When trigonal PtMo3Se5Te3 in P3m1 is calculated with MS2 (remark: doubtful: it includes the strain energy of another functional's geometry), the ΔH_f is -0.38 eV per atom.
We ran PW91 on monoclinic SnSi2O6 in C2 (remark: doubtful: it includes the strain energy of another functional's geometry) and found that its ΔH_f is -2.28 eV per atom.
When orthorhombic Ta2SiGe in Pmmm is calculated with LDA, the ΔH_f is -0.18 eV per atom.
When trigonal Cd2AsI in P3m1 is calculated with LDA, the ΔH_f is -0.29 eV per atom.
When tetragonal K2NiO2 in I4/mmm is calculated with LAK (remark: doubtful: it includes the strain energy of another functional's geometry), the ΔH_f is -1.47 eV per atom.
When monoclinic W4S5Se3 in Pm (Pm order with 25% unlike pairs) is calculated with PBE+D3(BJ), the ΔH_f is -0.79 eV per atom.
We ran optB88-vdW on B1-MoN in Fm-3m and found that its ΔH_f is -0.25 eV per atom. Experimentally, MoN (phase not stated) has a formation enthalpy of -17 kcal/mol.
When TiZr2O6 in Immm is calculated with GGA-PBE, the ΔH_f is -3.12 eV per atom.
We ran GGA-PBEsol on PtCu2O4 in I41/a and found that its ΔH_f is -0.48 eV per atom.
We ran LDA on monoclinic Cd3Ga2SiO8 in Cm and found that its ΔH_f is -1.87 eV per atom.
When HfZr in P-6m2 is calculated with GGA-PBE, the ΔH_f is 0.00 eV per atom.
We ran GGA-PBEsol on YFeS3 in Pm-3m and found that its ΔH_f is -0.85 eV per atom.
We ran rSCAN on rhombohedral HgZnTe2 in R-3m (remark: doubtful: it includes the strain energy of another functional's geometry) and found that its ΔH_f is -0.12 eV per atom.
We ran rSCAN on monoclinic Cu6SbAsS8 in Pm (remark: doubtful: it includes the strain energy of another functional's geometry) and found that its ΔH_f is -0.30 eV per atom.
We ran PET-MAD-S 1.6 (machine-learned potential) on rhombohedral GaIn6As5Sb2 in R3m and found that its ΔH_f is -0.31 eV per atom.
We ran r²SCAN on orthorhombic HfZrTi2Se8 in C222 and found that its ΔH_f is -1.24 eV per atom.
We ran GGA-PBE on orthorhombic HfGe2SiO8 in Pmmm and found that its ΔH_f is -2.24 eV per atom.
We ran vdW-DF2 on a sheet of As2O3 (remark: doubtful: it includes the strain energy of another functional's geometry) and found that its ΔH_f is -0.98 eV per atom.
When triclinic BaFe2P3 in P-1 is calculated with GGA-PBE, the ΔH_f is -0.42 eV per atom.
We ran GGA-PBE on orthorhombic Nb8Cr2Sn3Si3 in Fmm2 and found that its ΔH_f is -0.27 eV per atom.
We ran PBE+D3(BJ) on orthorhombic In2AlP2As in Imm2 (remark: doubtful: it includes the strain energy of another functional's geometry) and found that its ΔH_f is -0.31 eV per atom.
We ran PET-MAD-S 1.6 (machine-learned potential) on rhombohedral LuGaN2 in R-3m and found that its ΔH_f is -1.11 eV per atom.
We ran LDA on orthorhombic HfNbSi4 in F222 (remark: doubtful: it includes the strain energy of another functional's geometry) and found that its ΔH_f is -0.63 eV per atom.
We ran GGA-PBE on Ni5Au3 in I4/mmm and found that its ΔH_f is 0.12 eV per atom.
We ran r²SCAN on Ge2SSe3 in P3m1 (remark: doubtful: it includes the strain energy of another functional's geometry) and found that its ΔH_f is -0.17 eV per atom.
When GeSiC2 in P-6m2 is calculated with LDA, the ΔH_f is 0.60 eV per atom.
We ran SevenNet-0 (machine-learned potential) on orthorhombic AuBiF4 in Cmmm (remark: doubtful: it includes the strain energy of another functional's geometry) and found that its ΔH_f is -1.58 eV per atom.
When tetragonal SiO2 in I4/mmm is calculated with GGA-PBE, the ΔH_f is -2.80 eV per atom. Experimentally, SiO2 (phase not stated) has a formation enthalpy of -911 kJ/mol (298 K, crystalline).
We ran MACE-MPA-0+D3(BJ) (machine-learned potential) on orthorhombic BaPbSn2O6 in Pmm2 and found that its ΔH_f is -2.05 eV per atom.
We ran GGA-PBE on monoclinic YSc2Al3N6 in Cm (remark: doubtful: it includes the strain energy of another functional's geometry) and found that its ΔH_f is -1.52 eV per atom.
We ran LAK on monoclinic Hf3Zr3Ge2O16 in C2 (remark: doubtful: it includes the strain energy of another functional's geometry) and found that its ΔH_f is -3.39 eV per atom.
We ran AM05 on Cs2AuGaCl6 in Fm-3m (remark: doubtful: it includes the strain energy of another functional's geometry) and found that its ΔH_f is -1.19 eV per atom.